Computed values

With HSE06 on r2SCAN geometries, we obtain for an O atom (bonded to 1 In and 2 Ga; 2.76 Å from the defect) at an O vacancy (charge 0; the missing O was bonded to 1 Ga and 2 Zn; nearest metals Zn at 1.4 Å, Zn at 1.6 Å, Ga at 1.6 Å, Zn at 3.5 Å and Ga at 3.6 Å) in a-InGaZnO4 (low density, 5.24 g/cc) (remark: such values missed their lab check; a learned potential made the glass) a NQCC C_Q for ¹⁷O of 5.55 MHz.